Relaxed structures from a DFT study of Be on Al's site at the As core of the 90° Shockley partial in AlAs (F-43m)

They can include metastable forms and reference structures, such as a clean host or a free molecule. Learned potentials proposed many of the starting structures, and made any amorphous part.

The defect in the dipole's cell (Al287As288Be, net moment 1 μB), relaxed in r2SCAN:
576
Lattice="19.6482 -19.728 0.0167 22.0094 19.728 -0.0284 0 0 16.0645" pbc="T T T"
Al 22.734 -16.02 0.011
Al 18.007 -12.734 0.009
As 10.99 -10.271 0.021
As 17.98 -10.27 0.007
Al 20.304 -9.449 0.005
As 20.344 -6.986 0.005
As 27.232 -6.998 0.002
Al 22.666 -6.159 0.001
Al 29.545 -6.209 0.016
Al 8.612 -6.134 0.016
As 8.521 -3.673 0.017
As 22.803 -3.695 -0.002
As 29.606 -3.747 0.017
Al 3.813 -2.868 0.008
Al 18.216 -2.872 0.001
As 18.576 -0.427 -0.003
Al 1.106 0.417 0.006
Al 7.933 0.42 0.049
As 35.475 2.831 0.007
As 21.196 2.876 -0.005
Al 23.529 3.713 -0.008
Al 16.687 3.762 -0.002
As 30.653 6.109 0.036
As 16.75 6.202 0.006
As 23.636 6.172 -0.001
Al 19.049 7.006 0
Al 25.968 6.986 0.004
Al 32.989 6.965 0.002
As 12.154 9.431 -0.011
As 19.064 9.456 0.006
As 26 9.451 0
Al 14.452 10.241 0.023
Al 21.365 10.284 -0.004
Al 28.328 10.274 0.011
As 21.321 12.744 -0.009
As 28.3 12.743 -0.006
Al 16.708 13.491 -0.005
Al 23.628 13.566 -0.013
As 23.511 16.027 -0.026
As 3.452 -0.417 0.061
Al 30.639 3.621 0.09
As 14.416 12.685 0.058
Al 31.939 -3.042 0.173
Al 13.99 0.624 0.229
As 32.472 -0.623 0.722
Al 11.633 0.618 1.392
As 34.771 -0.619 1.743
As 12.258 -3.584 1.865
As 28.85 -0.476 1.94
Al 24.381 0.425 1.93
As 10.97 2.943 1.923
As 16.979 -16.845 2.01
Al 19.291 -16.015 2.016
As 19.176 -13.558 2.015
As 26.067 -13.522 1.992
Al 14.478 -12.765 2.019
Al 21.486 -12.735 2.013
As 14.477 -10.281 2.014
As 21.454 -10.276 2.011
As 28.338 -10.272 1.998
Al 16.815 -9.45 2.017
Al 30.654 -9.514 2.01
Al 9.829 -9.409 2.033
Al 23.761 -9.446 2.011
As 30.643 -7.085 2.016
As 16.859 -6.979 2.021
As 23.792 -6.99 2.009
As 9.842 -6.913 2.022
Al 19.199 -6.162 2.014
Al 26.104 -6.182 2.005
Al 12.192 -6.072 1.956
As 5.03 -3.674 2.025
As 19.337 -3.698 2.018
As 26.2 -3.721 2.001
Al 35.141 -3.052 2.01
Al 21.681 -2.862 2.002
Al 28.512 -2.938 2.013
Al 14.699 -2.827 1.987
As 22.025 -0.41 1.986
Al 17.532 0.42 2.027
Al 39.322 0.429 1.965
As 4.229 2.871 1.999
As 17.764 2.877 2.007
As 24.697 2.876 1.991
Al 34.196 3.58 2.017
Al 20.072 3.708 2.007
Al 27.067 3.674 1.999
Al 6.488 3.762 1.964
Al 13.237 3.81 1.978
As 27.143 6.146 2.007
As 34.15 6.08 2.002
As 13.296 6.24 2.007
As 20.177 6.166 2.009
Al 8.714 7.02 1.959
Al 15.604 7.002 2.014
Al 22.488 7 2.008
Al 29.489 6.954 2.047
As 15.607 9.443 2.027
As 29.515 9.443 2.02
As 22.52 9.462 2.007
Al 17.905 10.26 2.014
Al 24.838 10.287 2.007
As 17.863 12.711 2.012
As 24.809 12.753 1.999
Al 20.151 13.55 1.999
Al 27.13 13.587 2.004
As 20.028 16.009 1.98
Al 22.317 16.847 1.979
As 21.998 19.304 1.981
Al 32.935 -6.3 2.119
Al 7.355 -2.804 2.058
As 15.241 -0.42 2.064
Al 4.639 0.426 2.052
As 31.766 2.775 2.149
As 32.881 -3.866 2.249
As 7.025 -0.352 2.176
Al 31.088 0.395 2.464
As 11.798 -0.397 3.705
Al 11.193 -2.777 3.932
As 38.117 -0.424 3.915
Al 27.709 0.411 3.897
Al 35.731 0.41 3.878
As 20.445 -16.852 4.022
Al 22.743 -16.02 4.025
As 15.679 -13.568 4.022
As 22.631 -13.565 4.021
Al 18.005 -12.741 4.021
Al 24.928 -12.737 4.016
As 10.993 -10.28 4.034
As 17.982 -10.278 4.02
As 24.887 -10.288 4.017
Al 20.304 -9.455 4.019
Al 27.19 -9.489 4.01
Al 13.318 -9.408 4.015
As 27.187 -7.051 4.016
As 20.346 -6.994 4.018
As 13.34 -6.915 3.995
Al 29.505 -6.337 4.026
Al 22.664 -6.162 4.016
Al 15.701 -6.127 4.026
Al 8.683 -6.021 4.033
As 29.492 -3.919 4.012
As 36.276 -3.771 4.045
As 15.805 -3.657 4.035
As 22.791 -3.702 4.012
As 8.713 -3.501 4.036
Al 3.789 -2.877 4.023
Al 18.193 -2.856 4.023
Al 25.113 -2.88 4.007
As 3.454 -0.423 4.019
As 25.403 -0.422 3.977
Al 1.127 0.422 3.998
Al 14.094 0.41 4.05
Al 20.918 0.422 4.022
As 28.215 2.837 4.032
As 14.326 2.875 3.969
As 21.208 2.876 4.011
As 35.453 2.856 4.006
As 7.572 3.015 3.997
Al 16.626 3.701 4.008
Al 23.542 3.709 4.003
Al 37.794 3.696 3.984
Al 9.868 3.801 3.954
As 9.859 6.239 3.962
As 16.72 6.158 4.021
As 23.649 6.174 4.01
Al 12.157 7.028 4.01
Al 19.026 6.979 4.015
Al 25.98 6.997 4.013
Al 32.991 6.955 4.017
As 19.051 9.434 4.018
As 12.15 9.46 4.019
As 26.022 9.471 4.011
Al 14.464 10.218 4.048
Al 21.353 10.272 4.014
Al 28.354 10.313 4.02
As 21.312 12.732 4.008
As 28.36 12.802 4.006
Al 16.718 13.501 4.031
Al 23.618 13.557 4.004
As 23.493 16.016 3.991
Al 18.873 16.848 3.983
As 18.567 -0.41 4.071
Al 30.627 3.618 4.148
As 30.649 6.104 4.08
As 14.444 12.65 4.091
Al 31.706 -3.05 4.268
Al 8.036 0.619 4.252
As 31.192 -0.628 4.798
Al 10.38 0.616 5.403
As 28.882 -0.621 5.78
As 34.809 -0.485 5.922
Al 39.298 0.418 5.934
As 10.98 2.946 5.94
As 16.959 -16.854 6.023
Al 19.278 -16.026 6.029
As 19.167 -13.566 6.032
As 26.066 -13.521 6.037
Al 14.513 -12.727 6.031
Al 21.48 -12.743 6.031
As 14.493 -10.255 6.019
As 21.446 -10.284 6.03
As 28.34 -10.27 6.02
Al 23.753 -9.456 6.024
Al 30.65 -9.493 6.047
Al 9.83 -9.412 6.042
Al 16.828 -9.442 6.027
As 16.871 -6.978 6.022
As 23.778 -7.003 6.026
As 9.842 -6.916 6.038
Al 19.208 -6.161 6.025
Al 26.09 -6.212 6.028
Al 12.19 -6.072 6.023
As 26.164 -3.76 6.025
As 5.009 -3.702 6.022
As 19.345 -3.701 6.022
As 12.25 -3.579 6.024
Al 28.478 -3.043 6.018
Al 35.118 -2.953 6.042
Al 21.687 -2.866 6.025
Al 7.325 -2.824 6.028
As 22.032 -0.417 6.026
Al 24.358 0.437 6.006
As 4.222 2.879 6.022
As 17.744 2.87 6.019
As 24.68 2.886 6.02
Al 13.268 3.744 5.98
Al 20.064 3.698 6.016
Al 27.037 3.699 6.02
Al 6.491 3.762 6.032
As 13.29 6.19 6.005
As 20.171 6.159 6.022
As 27.133 6.165 6.028
As 34.197 6.157 6.025
Al 8.717 7.017 5.983
Al 15.593 6.986 6.032
Al 22.486 6.99 6.018
As 22.517 9.452 6.02
As 29.511 9.458 6.035
Al 17.905 10.244 6.028
Al 24.835 10.275 6.018
As 17.872 12.693 6.03
As 24.8 12.739 6.01
Al 20.153 13.554 6.015
Al 27.12 13.567 6.009
As 20.029 16.017 6
Al 22.319 16.854 5.999
As 22.007 19.315 5.971
As 30.642 -7.059 6.057
Al 32.945 -6.291 6.116
Al 14.665 -2.804 6.063
As 6.781 -0.415 6.104
Al 4.493 0.423 6.056
Al 17.386 0.424 6.071
Al 34.275 3.689 6.051
Al 29.478 6.976 6.065
As 15.604 9.431 6.058
As 32.899 -3.855 6.212
As 14.995 -0.354 6.183
As 31.944 2.827 6.172
Al 32.594 0.443 6.495
As 10.23 -0.412 7.709
Al 10.844 -2.803 7.941
Al 27.956 0.41 7.925
Al 35.957 0.39 7.89
As 20.437 -16.854 8.039
Al 22.734 -16.02 8.043
As 15.681 -13.56 8.042
As 22.635 -13.56 8.039
Al 18.007 -12.735 8.042
Al 24.923 -12.697 8.032
As 17.98 -10.27 8.04
As 24.901 -10.249 8.033
Al 13.325 -9.433 8.033
Al 20.304 -9.449 8.038
Al 27.212 -9.448 8.028
As 13.368 -6.957 8.01
As 20.345 -6.986 8.038
As 27.233 -6.997 8.037
Al 15.72 -6.152 8.033
Al 22.667 -6.158 8.037
Al 8.612 -6.134 8.048
As 36.257 -3.792 8.041
As 8.521 -3.673 8.049
As 15.852 -3.693 8.03
As 22.805 -3.695 8.035
Al 3.813 -2.867 8.04
Al 18.216 -2.872 8.034
Al 25.137 -2.867 8.036
As 18.576 -0.426 8.029
As 25.565 -0.418 7.955
As 38.265 -0.435 7.973
Al 1.106 0.418 8.039
Al 20.902 0.425 8.018
As 35.473 2.829 8.042
As 7.631 2.886 8.014
As 21.196 2.876 8.027
As 28.247 2.855 8.006
As 14.393 3.021 8.018
Al 23.529 3.713 8.027
Al 37.796 3.704 8.017
Al 9.882 3.781 7.954
Al 16.687 3.762 8.03
As 9.856 6.219 7.986
As 16.75 6.202 8.039
As 23.636 6.172 8.031
Al 12.162 6.997 8.014
Al 19.049 7.006 8.033
Al 25.967 6.986 8.037
Al 32.989 6.965 8.037
As 12.155 9.431 8.026
As 19.064 9.456 8.039
As 26 9.451 8.032
Al 21.365 10.284 8.028
Al 28.328 10.275 8.043
As 21.321 12.744 8.024
As 28.3 12.743 8.026
Al 16.709 13.49 8.031
Al 23.628 13.566 8.02
As 23.512 16.027 8.007
Al 18.865 16.826 8.015
As 10.99 -10.271 8.054
Al 29.546 -6.207 8.066
As 29.611 -3.744 8.061
As 3.452 -0.417 8.094
Al 7.933 0.42 8.081
Al 30.642 3.62 8.138
As 30.653 6.108 8.071
Al 14.453 10.24 8.068
As 14.417 12.683 8.124
Al 31.939 -3.045 8.32
Al 13.99 0.624 8.261
As 32.476 -0.615 8.777
Al 11.633 0.618 9.424
As 34.777 -0.629 9.778
As 12.257 -3.584 9.897
As 16.98 -16.845 10.044
Al 19.291 -16.015 10.048
As 19.176 -13.557 10.047
As 26.068 -13.521 10.025
Al 21.487 -12.734 10.046
As 14.477 -10.281 10.046
As 21.455 -10.275 10.044
As 28.341 -10.268 10.031
Al 16.814 -9.451 10.049
Al 30.655 -9.503 10.045
Al 23.763 -9.444 10.045
As 23.795 -6.989 10.042
Al 19.199 -6.162 10.047
Al 26.107 -6.179 10.045
Al 12.192 -6.072 9.988
As 26.225 -3.72 10.042
Al 21.68 -2.862 10.038
Al 14.698 -2.828 10.019
As 28.866 -0.486 9.978
As 22.026 -0.41 10.019
Al 24.384 0.425 9.971
Al 39.322 0.429 10
As 4.23 2.872 10.031
As 10.97 2.943 9.956
As 17.764 2.876 10.039
As 24.696 2.877 10.024
Al 20.072 3.709 10.039
Al 27.067 3.675 10.037
Al 6.489 3.763 9.996
Al 13.237 3.81 10.01
As 27.142 6.147 10.041
As 34.15 6.078 10.035
As 13.296 6.24 10.04
As 20.177 6.166 10.041
Al 8.715 7.024 9.992
Al 15.605 7 10.048
Al 22.488 7 10.04
As 22.521 9.462 10.039
Al 17.905 10.261 10.047
Al 24.838 10.288 10.039
As 17.862 12.711 10.049
As 24.809 12.753 10.032
Al 20.15 13.549 10.033
Al 27.13 13.588 10.036
As 20.035 16.008 10.019
Al 22.32 16.848 10.014
As 21.999 19.305 10.013
Al 14.477 -12.766 10.052
Al 9.829 -9.408 10.066
As 30.648 -7.078 10.057
As 16.859 -6.979 10.053
As 9.842 -6.913 10.054
As 5.031 -3.674 10.057
As 19.336 -3.697 10.051
Al 35.079 -3.076 10.067
Al 28.552 -2.956 10.102
Al 7.356 -2.804 10.089
As 15.24 -0.421 10.097
Al 4.64 0.427 10.084
Al 17.531 0.42 10.059
Al 34.189 3.577 10.055
Al 29.488 6.956 10.081
As 15.609 9.44 10.067
As 29.515 9.444 10.052
Al 32.923 -6.229 10.17
As 7.025 -0.352 10.208
As 31.767 2.761 10.189
As 32.813 -3.815 10.422
Al 31.102 0.368 10.556
As 11.797 -0.397 11.738
As 38.116 -0.424 11.948
Al 27.73 0.399 11.939
Al 35.728 0.405 11.912
Al 24.93 -12.732 12.048
As 24.893 -10.282 12.049
Al 27.198 -9.476 12.042
Al 13.317 -9.408 12.047
As 27.204 -7.039 12.049
As 13.34 -6.915 12.027
Al 22.665 -6.161 12.048
As 22.795 -3.702 12.043
Al 25.121 -2.883 12.039
Al 11.193 -2.777 11.965
As 25.414 -0.424 12.011
Al 1.127 0.423 12.031
As 14.326 2.875 12.001
As 21.208 2.876 12.043
As 35.453 2.853 12.038
As 7.572 3.015 12.029
Al 16.627 3.699 12.041
Al 23.541 3.709 12.036
Al 37.792 3.696 12.017
Al 9.868 3.802 11.986
As 9.86 6.24 11.994
As 23.649 6.174 12.043
Al 12.157 7.031 12.042
Al 19.026 6.979 12.048
Al 25.98 6.997 12.046
Al 32.99 6.954 12.05
As 26.022 9.472 12.044
Al 21.353 10.271 12.047
As 21.313 12.731 12.041
As 28.36 12.803 12.039
Al 23.618 13.557 12.037
As 23.497 16.016 12.024
Al 18.865 16.847 12.015
As 20.447 -16.851 12.055
Al 22.744 -16.018 12.058
As 15.679 -13.569 12.054
As 22.634 -13.563 12.054
Al 18.005 -12.741 12.054
As 10.992 -10.28 12.067
As 17.982 -10.278 12.052
Al 20.305 -9.455 12.051
As 20.347 -6.993 12.05
Al 29.514 -6.276 12.059
Al 15.7 -6.127 12.058
Al 8.683 -6.021 12.066
As 29.642 -3.874 12.056
As 36.272 -3.769 12.079
As 15.804 -3.657 12.068
As 8.712 -3.501 12.068
Al 3.792 -2.877 12.055
Al 18.191 -2.856 12.055
As 3.454 -0.422 12.051
As 18.567 -0.41 12.103
Al 14.093 0.41 12.082
Al 20.918 0.423 12.054
As 28.216 2.833 12.065
As 30.649 6.104 12.111
As 16.721 6.155 12.053
As 19.052 9.434 12.051
As 12.15 9.461 12.051
Al 14.46 10.231 12.079
Al 28.354 10.314 12.052
As 14.435 12.659 12.123
Al 16.707 13.506 12.065
Al 30.627 3.617 12.179
Be 31.675 -3.054 12.318
Al 8.035 0.62 12.283
As 31.229 -0.77 12.816
Al 10.381 0.616 13.437
As 28.918 -0.633 13.807
As 26.182 -3.761 14.05
Al 28.507 -3.055 14.003
As 34.808 -0.485 13.957
Al 24.361 0.435 14.034
Al 39.296 0.417 13.965
As 10.98 2.947 13.972
Al 13.268 3.744 14.012
Al 20.064 3.698 14.048
Al 27.038 3.698 14.049
As 13.29 6.19 14.036
Al 8.717 7.019 14.014
As 24.801 12.739 14.043
Al 20.151 13.554 14.046
Al 27.12 13.567 14.042
As 20.033 16.017 14.026
Al 22.32 16.855 14.03
As 22.006 19.315 14.003
As 16.959 -16.854 14.055
Al 19.278 -16.026 14.061
As 19.167 -13.565 14.064
As 26.067 -13.521 14.069
Al 14.511 -12.729 14.062
Al 21.48 -12.742 14.063
As 14.492 -10.256 14.051
As 21.447 -10.283 14.061
As 28.341 -10.269 14.051
Al 23.754 -9.455 14.054
Al 30.65 -9.485 14.076
Al 9.83 -9.412 14.074
Al 16.827 -9.442 14.059
As 30.644 -7.057 14.081
As 16.87 -6.978 14.054
As 23.78 -7.002 14.058
As 9.842 -6.916 14.07
Al 19.207 -6.161 14.057
Al 26.092 -6.208 14.053
Al 32.93 -6.228 14.131
Al 12.19 -6.072 14.055
As 32.816 -3.802 14.102
As 5.01 -3.702 14.055
As 19.343 -3.702 14.053
As 12.25 -3.579 14.056
Al 35.056 -2.964 14.05
Al 21.686 -2.866 14.053
Al 7.326 -2.824 14.06
Al 14.665 -2.804 14.096
As 6.782 -0.415 14.136
As 22.034 -0.417 14.057
Al 4.494 0.423 14.088
Al 17.386 0.424 14.103
As 4.223 2.879 14.055
As 17.744 2.869 14.052
As 24.681 2.886 14.051
Al 34.268 3.682 14.08
Al 6.492 3.762 14.064
As 20.172 6.159 14.054
As 27.133 6.164 14.06
As 34.196 6.152 14.056
Al 15.593 6.986 14.062
Al 22.486 6.99 14.05
Al 29.477 6.977 14.095
As 15.605 9.429 14.083
As 22.518 9.452 14.052
As 29.511 9.459 14.067
Al 17.905 10.246 14.06
Al 24.835 10.275 14.051
As 17.871 12.693 14.059
As 14.995 -0.354 14.216
As 31.939 2.814 14.196
Al 32.566 0.415 14.472
As 10.229 -0.413 15.742
Al 27.963 0.402 15.925
Al 35.955 0.393 15.912
As 13.368 -6.957 16.042
As 36.252 -3.792 16.038
Al 25.134 -2.866 16.048
Al 10.844 -2.803 15.974
As 25.567 -0.418 15.984
As 38.263 -0.435 16.006
Al 20.902 0.424 16.047
As 7.63 2.886 16.046
As 28.246 2.851 16.035
Al 37.797 3.705 16.048
Al 9.882 3.781 15.987
As 9.856 6.219 16.017
Al 12.162 6.997 16.045
Al 18.861 16.826 16.033
As 20.437 -16.854 16.071
As 15.681 -13.559 16.074
As 22.635 -13.56 16.071
Al 24.923 -12.697 16.064
As 24.9 -10.25 16.065
Al 13.325 -9.434 16.064
Al 27.211 -9.449 16.058
Al 15.72 -6.152 16.065
As 15.852 -3.693 16.062
As 14.393 3.021 16.05
